Computed values

amorphous SiO2 with 4.1 OH per nm², MoO2Cl2 adsorbed on a full inhibitor layer of (dimethylamino)dimethyl(3,3,3-trifluoropropyl)silane (bound by SiMe2(C2H4CF3)(NMe2) + H* → SiC5H10F3* + C2H7N; 2.1 per nm²), 1.45 nm² cell by transition-state theory on HSE06-D3(BJ)//r2SCAN+rVV10 (remark: not checked against measurements; one patch of a glass that a learned potential made; the slab has a lower form; with estimated vibrations) => 250 °C rate constant for desorption as the intact molecule, as log10(k/s⁻¹) 12.5